trigonal H3Li2NTe [P3m1] was studied in vdW-DF3-opt2, where its volume equals 16.0 Å³ per atom.
Within DFT (r2SCAN), Na2Ta5C6 [R-3m] is found to have a magnetic moment of 0.00 μB per atom.
Within DFT (r2SCAN), a neutral vacant O site in triclinic K5Mo4O16Sb [P-1] (O-rich) is found to have a formation energy of 4.29 eV.
Within hybrid DFT (HSE06), Ca2Bi2O7 [Imma] is found to have a calculated least direct gap of 1.90 eV.